Calculated properties

A nitrogen–gallium divacancy in wurtzite GaN (charge -1, spin 1/2, about C1 symmetry, nucleus: N with 3 Ga at 1.92 to 1.93 Å, with the most spin) was studied in HSE06, where its isotropic ¹⁴N hyperfine coupling a equals 37.1 MHz, its axial ¹⁴N hyperfine coupling b (A∥ = a + 2b) equals 38.5 MHz, its quadrupole coupling eQVzz/h of ¹⁴N equals 4.21 MHz, its field-gradient asymmetry η equals 0.04, its net spin on the atom (in its Voronoi cell) equals 0.847 electrons and its net s spin on the atom (in its PAW sphere) equals 0.024 electrons.

An oxygen interstitial defect in β-Si₃N₄ (charge -1, spin 1/2, about Cs symmetry, nucleus: N with 3 Si at 1.72 to 1.79 Å, 2.18 Å from the atom with the most spin) was studied in r2SCAN on HSE06 geometries (remark: this charge is never the stable one; in a test radical the isotropic part was over 25% off the all-electron value), where its isotropic ¹⁴N hyperfine coupling a equals 15.1 MHz and its axial ¹⁴N hyperfine coupling b (A∥ = a + 2b) equals 11.7 MHz.

Within DD-PBE0 on HSE06 geometries, a nitrogen interstitial defect in bixbyite In₂O₃ (Ia3̄) (charge +1, spin 1, about C1 symmetry, nucleus: N with 1 O at 1.25 Å and 3 In at 2.25 to 2.42 Å, part of the defect and with the most spin) is found to have an isotropic ¹⁴N hyperfine coupling a of 16.6 MHz, an axial ¹⁴N hyperfine coupling b (A∥ = a + 2b) of -16.2 MHz, a quadrupole coupling eQVzz/h of ¹⁴N of 1.79 MHz and a net spin on the atom (in its Voronoi cell) of 1.125 electrons.

Within HSE06, a hydrogen interstitial defect complexed with a hydrogen interstitial defect in wurtzite AlN (charge -1, spin 1/2, about C3v symmetry, nucleus: N with 4 Al at 1.84 to 1.92 Å, 2.14 Å from the atom with the most spin, mean of 3 alike) (remark: this charge is never the stable one) is found to have an isotropic ¹⁴N hyperfine coupling a of 19.4 MHz, an axial ¹⁴N hyperfine coupling b (A∥ = a + 2b) of 4.67 MHz, a quadrupole coupling eQVzz/h of ¹⁴N of -0.53 MHz, a field-gradient asymmetry η of 0.74, a net spin on the atom (in its Voronoi cell) of 0.085 electrons and a net s spin on the atom (in its PAW sphere) of 0.008 electrons.

Within PBEsol on HSE06 geometries, a nitrogen antisite on the oxygen site in sinoite (Si₂N₂O) (charge +1, spin 1, about Cs symmetry, nucleus: N with 3 Si at 1.69 to 1.74 Å, 2.79 Å from the atom with the most spin, mean of 2 alike) (remark: HSE06, which gave the structure, may spread the hole too far) is found to have an isotropic ¹⁴N hyperfine coupling a of 0.28 MHz, an axial ¹⁴N hyperfine coupling b (A∥ = a + 2b) of 1.78 MHz, a quadrupole coupling eQVzz/h of ¹⁴N of -1.50 MHz and a net spin on the atom (in its Voronoi cell) of 0.066 electrons.

Within r2SCAN on HSE06 geometries, a hydrogen interstitial defect complexed with the boron vacancy in h-BN (at the measured lattice, charge -1, spin 1/2, about C2v symmetry, nucleus: N with 2 B at 1.39 to 1.41 Å, with the most spin, mean of 2 alike) (remark: in a test radical the isotropic part was over 25% off the all-electron value) is found to have an isotropic ¹⁴N hyperfine coupling a of 85.4 MHz and an axial ¹⁴N hyperfine coupling b (A∥ = a + 2b) of 22.0 MHz.

Substitutional nitrogen complexed with substitutional gold in c-Si (charge +1, spin 1/2, about C1 symmetry, nucleus: N with 3 Si at 1.85 to 1.86 Å, part of the defect, 4.39 Å from the atom with the most spin) was studied in r2SCAN on HSE06 geometries (remark: in a test radical the isotropic part was over 25% off the all-electron value), where its isotropic ¹⁴N hyperfine coupling a equals 0.50 MHz and its axial ¹⁴N hyperfine coupling b (A∥ = a + 2b) equals 0.38 MHz.